| crystal | space group | case | method | result |
|---|---|---|---|---|
| C18H8N4O2 | C2/m | -2% uniaxial strain along [100] | r2SCAN+D3(BJ) | longest N bond length in the first coordination shell 1.358 Å; mean lateral strain ε$_{lat}$ 0.855 % |
| yttrium lutetium titanium oxide YLuTi2O6 | P-3m1, No. 164 | at the lattice parameters of YLuAl2O6 | r2SCAN | mean nearest-neighbour distance 1.978 Å; avg. NN distance at the Ti site (5 neighbors) 1.947 Å |
| Hf$_{2}$CoNiSi$_{4}$ | No. 6 | - | r2SCAN | calculated bandgap energy 0.0 eV |
| CdHgSSe | No. 156 | -2.4% isotropic strain within the (0001) plane | r2SCAN | average volume per atom 27 Å^3/atom |